According to r2SCAN+rVV10, a threefold-coordinated Ge with two Si and one Ge neighbours and an unpaired dangling bond, near SiO2 on relaxed Si0.5Ge0.5(001) (0.9 Å into the Si0.5Ge0.5 from interface 1, total charge 0, reaction: Ge• + HCl → Ge-Cl + H) (remark: one path at one site in one model; the released atom ends up bonded, not free; an end point may not be fully relaxed; the path dips below its end; the products have a lower arrangement; not checked against measurements) has a final-state energy relative to the isolated neutral dangling bond and gas-phase HCl of 0.19 eV.